Simulation summary

binary-encounter-Bethe (BEB) theory on Hartree-Fock orbitals with an ωB97M-V threshold gives gaseous GaMe(hfac) (name: (hexafluoroacetylacetonato)(methyl)gallium) (remark: this method missed its lab check) a maximum total electron-impact ionization cross section of 20.4 Å².

r2SCAN on HSE06 geometries predicts that the carbon–beryllium complex (CN–BeB) in cubic boron nitride (charge -1, spin 1/2, about C3v symmetry, nucleus: N with 3 B at 1.53 Å and 1 Be at 1.63 Å, 2.76 Å from the atom with the most spin, mean of 3 alike) has an e²Qq/h (¹⁴N) of -2.04 MHz and a spin-up minus spin-down electron count in the atom's Voronoi cell of 0.024 electrons.

CCSD(T)//ωB97X-D3(BJ) predicts that the gas-phase abstraction Al(CH3CH(CH3)O)(CH3)2 + H → Al(CH3CH(CH2)O)(CH3)2 + H2 has a ΔH of reaction at 298 K of -4.9 kJ mol⁻¹.

r2SCAN + T-matrix gives an oxygen interstitial defect (O_i) in beta-silicon nitride (charge -2) (remark: not checked against measurements; the defect's scattering is probably a little low; a charged defect's resonance can depend on the cell's size; this method makes the pure crystal's conductivity far too high) a lowest phonon scattering resonance frequency (sharp or broad) from phase-shift analysis of 6.5 THz.